[M11] GeO6Pb3 (R-3, no. 148), on the lattice of Pb3SnO6: calculated band gap = 5.0 eV
[hybrid DFT (HSE06)] chalcopyrite As2MgSn, on the lattice of CdSnAs2: calculated band gap = 1.2 eV
[hybrid DFT (HSE06)] SiZn4 (I4/m, no. 87), on the lattice of Al4Si: calculated band gap = 0.0 eV
[DFT-PBEsol] Al5Ir4Ta (P4/mmm, no. 123): calculated band gap = 0.0 eV
[r2SCANh] AcInSe2 (P21/m, no. 11), on the lattice of AcInTe2: calculated band gap = 2.1 eV
[r2SCAN+D3(BJ)-ATM] tetradymite-type Bi2Te2Se (R-3m), +3% uniaxial strain along [1-100]: calculated band gap = 0.4 eV; vs measured: unstrained Bi2Te2Se (R-3m): band gap = 0.3 eV
[DFT (LDA)] CaCoP2Rh (I-4m2, no. 119): calculated band gap = 0.0 eV
[hybrid DFT (HSE06)] TiV2O4 (Imma): calculated band gap = 1.9 eV